Calculated properties

hexagonal zirconium titanium nitride (Zr₅TiN₆) [P6₃/mcm], (11-20) facet
functional: DFT-r2SCAN
specific surface energy: 2.00 J/m2

rhombohedral Mg-Ag-Zn compound MgAg₁₂Zn₆ [R-3], (21-31) facet
functional: DFT-r2SCAN
specific surface energy: 1.01 J/m2

tetragonal ordered Mg₀.₅Hg₀.₂₅Cd₀.₂₅S [I-42m]
functional: DFT-r2SCAN
formation energy: -1.08 eV atom⁻¹

D8₈ Mn₅Si₃
functional: DFT-r2SCAN
formation energy: -0.38 eV atom⁻¹
experiment: formation enthalpy -230.1 kJ/mol